Calculations on RuFe2ZnC (P4/mmm) (+3.6% uniaxial strain along [001]) with WC yield a DOS near E_F (about ±0.2 eV) of 0.647 states/eV per atom, a spin polarization around the Fermi energy of -56.52 %, a maximum site-projected spin moment of 1.759 μ_B, a strain energy E_s of 18.82 meV/atom and a uniaxial stress (tension positive) of 14.60 GPa.
With OFR2, we obtain for MoRe2Se4Te2 (P3m1) a DOS near E_F (about ±0.2 eV) of 0.514 states/eV per atom.
With M06, we obtain for CdAgNaSeS (P3m1) (+3% uniaxial strain along [1-100]) a calculated energy band gap of 1.42 eV.
With TASK, we obtain for Al2MgGeO6 (R-3) an absorption edge at α = 10 μm⁻¹ of 7.535 eV, a spectral reflectance at 589 nm of 5.604 %, a n(589 nm) of 1.620, a k at 589 nm of 0.000, a n(193 nm) of 1.777 and a k at 193 nm of 0.000.
Calculations on Y4Sr3O9 (R3) with DFT-PBEsol yield a calculated energy band gap of 3.67 eV.
With SevenNet-0 (machine-learned potential), we obtain for SnZn2SiAs4 (Ama2) (remark: without LO-TO splitting) a highest phonon wavenumber at q = 0 (without LO–TO splitting) of 321 cm-1.
Calculations on SnSiC2 (Pmm2) with DFT (LDA) yield a DOS near E_F (about ±0.2 eV) of 0.326 states/eV per atom and a mean Fermi velocity ⟨v_F⟩ of 6.102 10⁵ m/s.
With DFT (r2SCAN), we obtain for Ca2PtAu (Amm2) (+2.4% uniaxial strain along [100], other dimensions held) a ⟨d_NN⟩ of 2.944 angstrom, a d_min(Ca–first shell) of 3.047 angstrom and a longest Ca–neighbour distance in the first coordination sphere of 3.101 angstrom.
Calculations on AlGa6N6Sb (R3m) with PET-MAD-S 1.6 (machine-learned potential) yield a compression modulus of 115 GPa.
With MACE-MPA-0 (machine-learned potential), we obtain for Ni2CaBaSi2 (P4mm) (remark: doubtful: it relaxed to a cell whose proportions differ from the given one's by over 8%) a C44 of 22.08 GPa, a Poisson's ratio (Voigt–Reuss–Hill average) of 0.221, an isotropic aggregate V_P of 3.941 km/s, a transverse acoustic velocity v_T in polycrystalline form of 2.360 km/s and an elastic-constant Debye temperature T_D of 273.7 K.
With PBEsol+DMFT, we obtain for Pd2PtFe2Mn (P2/m) (remark: not the ground state) a maximum long-time d-shell magnetic moment in the paramagnetic phase of 3.821 μ_B and a highest instantaneous on-site magnetic moment of the d electrons of 3.936 μ_B.
With DFT-PBEsol, we obtain for PbPd7As2 (I4/mmm) a mean atomic volume of 16.4 Å³ per atom.
Calculations on AlScY2N4 (C2/m) with SCAN yield a calculated energy band gap of 0.68 eV.
With DFT (r2SCAN), we obtain for Pt5Pd3Cr2 (Pm) (spins alternating (001) planes) a total magnetic moment per atom of 0.00 Bohr magnetons per atom.
With PBEsol+D3, we obtain for Hg4Mg3Se2Te5 (R3m) (at 4 GPa) (remark: doubtful: the gap is so narrow that the bands may be crossed or inverted) a calculated energy band gap of 0.13 eV.
With DFT-PBEsol, we obtain for potassium manganese trichloride (Pm-3m) (at 1 GPa) a mean atomic volume of 23.2 Å³ per atom.
With DFT-PBEsol, we obtain for CuYSTe (P2_1/c) (+0.75% shear strain between [010] and [100]) an electron effective mass m* of 0.32 m0.
Calculations on NbCu3Al (Cmcm) (+0.75% uniaxial strain along [001]) with DFT (r2SCAN) yield a lattice parameter a of 4.176 angstrom, a cell parameter along the b axis of 15.38 angstrom, a cell parameter along the c axis of 4.190 angstrom, a theoretical density of 7.663 g cm⁻³, a ⟨d_NN⟩ of 2.558 angstrom and a d_min(Nb–first shell) of 2.623 angstrom.
Calculations on BiPb2SbTe5 (P1) with HSEsol yield a calculated energy band gap of 0.89 eV.
With HSE06+D3(BJ), we obtain for 4H(b)-tantalum(IV) selenide a DOS near E_F (about ±0.4 eV) of 0.433 states/eV per atom.
With DFT (r2SCAN), we obtain for AuPtK5O2 (P4/mmm) a mean atomic volume of 28.3 Å³ per atom.
With DFT (r2SCAN), we obtain for Al4RhLaSi2 (P4/mmm) a DOS near E_F (about ±0.2 eV) of 0.284 states/eV per atom, a G_H of 54.36 GPa, an E_Hill of 139.3 GPa, a C11 of 173.7 GPa, a C12 of 72.94 GPa and a C13 of 69.95 GPa.
Calculations on LaCO (C2/m) with optPBE-vdW (remark: doubtful) yield an electron effective mass m* of 1.57 m0.
Calculations on PbIn2Cl2Br2 (C2/m) (+2.4% biaxial strain in the (001) plane) with rVV10 yield a strain energy E_s of 1.460 meV/atom and an average in-plane normal stress (+ tensile, − compressive) of 0.255 GPa.